amorphous InGaZnO4 (cooled at 3 K/ps), O atom (bonded to 2 In and 2 Ga; 3.59 Å from the defect) at interstitial H (charge -1; as H on metal; nearest metals Ga at 1.7 Å, Zn at 1.9 Å, Ga at 2.4 Å, Ga at 2.6 Å and Ga at 3.2 Å) by LAK on r²SCAN geometries (remark: such values missed their lab check; a learned potential made the glass; usually not the lowest form at this charge) → C_Q(¹⁷O) -3.56 MHz